crystal, symmetry, case, theory, remark, result
NbSb2, C2/m, "(010) slab, 5.4 Å film", WC, -, density of states within about 0.2 eV of the Fermi level 0.718 states/eV per atom
Hf4C3N, R-3m, "(11-20) slab, 6.5 Å film", DFT (PBE), -, density of states within about 0.2 eV of the Fermi level 0.318 states/eV per atom
MgAg2, Cmcm, "(001) slab, 7.1 Å film", DFT (PBEsol), -, density of states within about 0.2 eV of the Fermi level 0.365 states/eV per atom
WNb, Cmmm, -, WC, -, density of states within about 0.2 eV of the Fermi level 0.649 states/eV per atom; mean Fermi velocity 7.264 10⁵ m/s
HfSTe, P3m1, "2D sheet, 1 layer", DFT-LDA, -, density of states within about 0.2 eV of the Fermi level 0.231 states/eV per atom
CaPd2As2, -, "film with its surfaces parallel to the (100) planes, about 9 Å thick (on the ordered crystal's own axes), with Ge for the outermost As", DFT (PBE), doubtful, density of states within about 0.2 eV of the Fermi level 0.560 states/eV per atom
WPdSi, Pnma, "(001) slab, 7.5 Å film", DFT (PBE), -, density of states within about 0.2 eV of the Fermi level 0.521 states/eV per atom
α-Al, -, -, DFT-LDA, -, density of states within about 0.2 eV of the Fermi level 0.402 states/eV per atom
PtAgCuZn, Pmm2, -, DFT (PBEsol), -, density of states within about 0.2 eV of the Fermi level 0.297 states/eV per atom; mean Fermi velocity 8.515 10⁵ m/s; shear modulus (Hill average) 37.32 GPa; Young's modulus (Hill average) 104.0 GPa; Poisson's ratio (Hill average) 0.393; longitudinal speed of sound in a polycrystal 4.093 km/s
MoFeGa, I4mm, -, DFT (PBEsol), doubtful, density of states within about 0.2 eV of the Fermi level 0.726 states/eV per atom; mean Fermi velocity 3.027 10⁵ m/s
CoNi3, P6_3/mmc, "(0001) slab, 4.0 Å film", DFT-LDA, -, density of states within about 0.2 eV of the Fermi level 1.584 states/eV per atom; spin polarisation near the Fermi level -77.07 %; largest spin moment on one atom 1.716 μB
fcc Mg, -, "(311) slab, 5.4 Å film", r2SCAN meta-GGA, doubtful, density of states within about 0.2 eV of the Fermi level 0.680 states/eV per atom
delta′-Ti2N, I41/amd, "(001) surface, 11.0 Å film", r2SCAN meta-GGA, -, density of states within about 0.2 eV of the Fermi level 0.528 states/eV per atom
HfZrTiN3, Imm2, -, DFT (PBEsol), -, density of states within about 0.2 eV of the Fermi level 0.376 states/eV per atom
CoPt, -, "(110) film, about 11 Å thick, with Pd for the outermost Pt", WC, -, density of states within about 0.2 eV of the Fermi level 1.278 states/eV per atom; spin polarisation near the Fermi level -71.59 %; largest spin moment on one atom 2.041 μB
WNbO4, Cmmm, "(010) slab, 14.1 Å film", r2SCAN meta-GGA, -, density of states within about 0.2 eV of the Fermi level 0.434 states/eV per atom
monoclinic CuF2, -, "(001) slab, 11.7 Å film", DFT (PBE), -, density of states within about 0.2 eV of the Fermi level 0.711 states/eV per atom
TiAl2, Cmmm, "(100) slab, 3.9 Å film", RPBE, -, density of states within about 0.2 eV of the Fermi level 0.787 states/eV per atom
Cu2Sb, P4/nmm, -, r2SCAN meta-GGA, -, density of states within about 0.2 eV of the Fermi level 0.295 states/eV per atom
ordered Zr0.5Ti0.5Si, Pmc2_1, -, DFT-LDA, -, density of states within about 0.2 eV of the Fermi level 0.297 states/eV per atom
NbAlMo, P3m1, -, r2SCAN+SOC, -, density of states within about 0.2 eV of the Fermi level 0.466 states/eV per atom; mean Fermi velocity 4.258 10⁵ m/s
NbSnS4, P2/m, -, DFT-LDA, -, density of states within about 0.2 eV of the Fermi level 0.442 states/eV per atom
Ti5MoN6, C2/m, "(100) surface, 8.9 Å film", r2SCAN meta-GGA, -, density of states within about 0.2 eV of the Fermi level 0.476 states/eV per atom
Nb2CN, R-3m, "(10-10) slab, 3.6 Å film", r2SCAN meta-GGA, -, density of states within about 0.2 eV of the Fermi level 0.412 states/eV per atom
MnAu2, I4/mmm, "(001) surface, 17.2 Å film", DFT (PBE), -, density of states within about 0.2 eV of the Fermi level 0.439 states/eV per atom; spin polarisation near the Fermi level -34.63 %; largest spin moment on one atom 3.875 μB
TiTaSi4, Amm2, -, DFT (PBEsol), -, density of states within about 0.2 eV of the Fermi level 0.428 states/eV per atom
Si2CGe, P3m1, -, MS2, -, density of states within about 0.2 eV of the Fermi level 0.213 states/eV per atom; mean Fermi velocity 5.181 10⁵ m/s
B2 RuTi, Pm-3m, "(110) surface, 4.4 Å film", DFT (PBEsol), -, density of states within about 0.2 eV of the Fermi level 0.791 states/eV per atom
PdAg3, I4/mmm, "(100) slab, 8.2 Å film", DFT (PBE), -, density of states within about 0.2 eV of the Fermi level 0.288 states/eV per atom
L12 TiZn3, -, -, DFT-LDA, -, density of states within about 0.2 eV of the Fermi level 0.771 states/eV per atom; mean Fermi velocity 3.631 10⁵ m/s
Au3In, -, "film with its surfaces parallel to the (100) planes, about 7 Å thick, with Li for the outermost Au", DFT (PBE), -, density of states within about 0.2 eV of the Fermi level 0.488 states/eV per atom
In2NSb, R3m, "(11-20) surface, 7.8 Å film", DFT (PBEsol), -, density of states within about 0.2 eV of the Fermi level 0.155 states/eV per atom